Simulation summary

With r2SCAN+rVV10 on rev-vdW-DF2 geometries, we obtain for an ordered monolayer of the amine C10H6F17N (R-NH2 → RNH2*, R = 1H,1H,2H,2H-perfluorodecyl) on bare Ta(110) (3.72 molecules per nm², 2 per cell) (remark: this kind of calculation missed its lab check; such changes were mostly too negative) a work function shift ΔΦ on coating of -1.41 eV.
With r2SCAN+rVV10 on rev-vdW-DF2 geometries, we obtain for an ordered monolayer of the alcohol C12H26O (R-OH → RO* + ½ H2, R = dodecyl) on bare TiN(100) (3.2 molecules per nm², 2 per cell) (remark: this kind of calculation missed its lab check; such changes were mostly too negative) a work function shift ΔΦ on coating of 0.25 eV.
Calculations on an ordered monolayer of the alcohol C4H10O (R-OH → RO* + ½ H2, R = butyl) on bare Al(111) (4.15 molecules per nm², 2 per cell) with rev-vdW-DF2 (remark: this kind of calculation missed its lab check; such changes were mostly too negative; a thicker slab binds a little more weakly) yield a work function shift ΔΦ on coating of -1.82 eV.
With optB88-vdW on rev-vdW-DF2 geometries, we obtain for an ordered monolayer of the thiol C11H24S (R-SH → RS* + ½ H2, R = undecyl) on clean NiAl(110) surface (2-molecule cell, 3.46 molecules/nm²) (remark: this kind of calculation missed its lab check; such changes were mostly too negative; noisy by about 0.05 eV) a work function shift ΔΦ on coating of -1.03 eV.
With r2SCAN+rVV10 on rev-vdW-DF2 geometries, we obtain for an ordered monolayer of the amine C8H19N (R-NH2 → RNH2*, R = octyl) on unmodified gold (111) (1-molecule cell, 4.58 molecules/nm²) (remark: this kind of calculation missed its lab check; such changes were mostly too negative; without the herringbone reconstruction) a work function shift ΔΦ on coating of -2.75 eV.
Calculations on an ordered monolayer of the carboxylic acid C12H22O2 (R-COOH → RCOO* + ½ H2, R = undec-10-enyl) on unmodified iridium (111) (2-molecule cell, 4.49 molecules/nm²) with rev-vdW-DF2 (remark: this kind of calculation missed its lab check; such changes were mostly too negative) yield a work function shift ΔΦ on coating of -1.84 eV.
Calculations on an ordered monolayer of the alcohol C18H38O (R-OH → RO* + H*, R = octadecyl, H* on a surface anion) on unpassivated (010) face of β-Ga2O3 (3-molecule cell, 4.37 molecules/nm²) with r2SCAN+rVV10 on rev-vdW-DF2 geometries (remark: this kind of calculation missed its lab check; such changes were mostly too negative) yield a work function shift relative to the uncoated surface, from the vacuum potential step in the absence of band bending of -1.79 eV.
With optB88-vdW on rev-vdW-DF2 geometries, we obtain for an ordered monolayer of the carboxylic acid C11H5F17O2 (R-COOH → RCOO* + ½ H2, R = 1H,1H,2H,2H-perfluorodecyl) on clean RuAl(110) surface (2-molecule cell, 3.19 molecules/nm²) (remark: this kind of calculation missed its lab check; r2SCAN+rVV10's magnetism here may be an artefact; such changes were mostly too negative; noisy by about 0.05 eV) a work function shift ΔΦ on coating of 0.94 eV.
With optB88-vdW on rev-vdW-DF2 geometries, we obtain for an ordered monolayer of the phosphonic acid C12H27O3P (R-PO(OH)2 → RPO3H* + H*, R = dodecyl, H* on a surface anion) on uncovered (0001) surface of the hexagonal phase of La2O3 (2-molecule cell, 2.99 molecules/nm²) (remark: this kind of calculation missed its lab check; such changes were mostly too negative; protons moved, so the layer isn't quite the equation's product; includes a rearrangement of the surface) a work function shift relative to the uncoated surface, from the vacuum potential step in the absence of band bending of -0.59 eV.
Calculations on an ordered monolayer of the alcohol C12H26O (R-OH → RO* + H*, R = dodecyl, H* on a surface anion) on clean AlN(10-10) surface (1-molecule cell, 3.24 molecules/nm²) with optB88-vdW on rev-vdW-DF2 geometries (remark: this kind of calculation missed its lab check; such changes were mostly too negative) yield a work function shift relative to the uncoated surface, from the vacuum potential step in the absence of band bending of -0.01 eV.
With BEEF-vdW on rev-vdW-DF2 geometries, we obtain for an ordered monolayer of the alcohol C4H10O (R-OH → RO* + ½ H2, R = butyl) on bare Pt(111) (5 molecules per nm², 1 per cell) (remark: this kind of calculation missed its lab check; such changes were mostly too negative) a work function shift ΔΦ on coating of -1.08 eV.
Calculations on an ordered monolayer of the carboxylic acid C12H24O2 (R-COOH → RCOO* + H*, R = undecyl, H* on a surface anion) on bare m-ZrO2(-111) surface (1-molecule cell, 2.25 molecules/nm²) with BEEF-vdW on rev-vdW-DF2 geometries (remark: this kind of calculation missed its lab check; such changes were mostly too negative) yield a work function shift relative to the uncoated surface, from the vacuum potential step in the absence of band bending of -1.07 eV.
Calculations on an ordered monolayer of the carboxylic acid C7H6O2 (R-COOH → RCOO* + H*, R = phenyl, H* on a surface anion) on bare tetragonal SrTiO3(001), SrO-ended (1-molecule cell, 3.3 molecules/nm²) with BEEF-vdW on rev-vdW-DF2 geometries (remark: this kind of calculation missed its lab check; such changes were mostly too negative) yield a work function shift relative to the uncoated surface, from the vacuum potential step in the absence of band bending of 1.41 eV.
With r2SCAN+rVV10 on rev-vdW-DF2 geometries, we obtain for an ordered monolayer of the thiol C12H23F3S (R-SH → RS* + H*, R = 12,12,12-trifluorododecyl, H* on a surface anion) on adsorbate-free α-Al2O3(0001) (3-molecule cell, 3.83 molecules/nm²) (remark: this kind of calculation missed its lab check; such changes were mostly too negative; protons moved, so the layer isn't quite the equation's product; includes a rearrangement of the surface; a surface atom has sunk, which raises the work function, and another form may be as low) a work function shift relative to the uncoated surface, from the vacuum potential step in the absence of band bending of 2.02 eV.
With rev-vdW-DF2, we obtain for an ordered monolayer of the carboxylic acid C7HF5O2 (R-COOH → RCOO* + ½ H2, R = pentafluorophenyl) on unmodified rhodium (111) (2-molecule cell, 3.22 molecules/nm²) (remark: this kind of calculation missed its lab check; such changes were mostly too negative) a work function shift ΔΦ on coating of -0.01 eV.
Calculations on an ordered monolayer of the silanetriol C10H7F17O3Si (O-H* + R-Si(OH)3 → O-Si(OH)2R* + H2O, R = 1H,1H,2H,2H-perfluorodecyl) on hydroxylated rutile SnO2(110), with 4.7 terminal OH and 4.7 bridging OH per nm² (2-molecule cell, 3.11 molecules/nm²) with BEEF-vdW on rev-vdW-DF2 geometries (remark: this kind of calculation missed its lab check; sensitive to the slab's thickness; such changes were mostly too negative; the silanes aren't cross-linked) yield a work function shift relative to the uncoated surface, from the vacuum potential step in the absence of band bending of 1.06 eV.
Calculations on an ordered monolayer of the phosphonic acid C8H19O3P (R-PO(OH)2 → RPO3H* + ½ H2, R = octyl) on bare Re(0001) (4.36 molecules per nm², 2 per cell) with BEEF-vdW on rev-vdW-DF2 geometries (remark: this kind of calculation missed its lab check; such changes were mostly too negative) yield a work function shift ΔΦ on coating of -2.42 eV.
Calculations on an ordered monolayer of the amine C6H7N (R-NH2 → RNH2*, R = phenyl) on unmodified copper (110) (2-molecule cell, 3.19 molecules/nm²) with r2SCAN+rVV10 on rev-vdW-DF2 geometries (remark: this kind of calculation missed its lab check; such changes were mostly too negative; a thicker slab binds a little more weakly) yield a work function shift ΔΦ on coating of -1.56 eV.
Calculations on an ordered monolayer of the phosphonic acid C11H23O3P (R-PO(OH)2 → RPO3H* + H*, R = undec-10-enyl, H* on a surface anion) on bare (101) surface of anatase TiO2 (2-molecule cell, 5.17 molecules/nm²) with rev-vdW-DF2 (remark: this kind of calculation missed its lab check; such changes were mostly too negative; protons moved, so the layer isn't quite the equation's product) yield a work function shift relative to the uncoated surface, from the vacuum potential step in the absence of band bending of -1.16 eV.
Calculations on an ordered monolayer of the phosphonic acid C10H6F17O3P (R-PO(OH)2 → RPO3* + H2, R = 1H,1H,2H,2H-perfluorodecyl) on unmodified silver (111) (1-molecule cell, 2.32 molecules/nm²) with rev-vdW-DF2 (remark: this kind of calculation missed its lab check; such changes were mostly too negative) yield a work function shift ΔΦ on coating of 1.78 eV.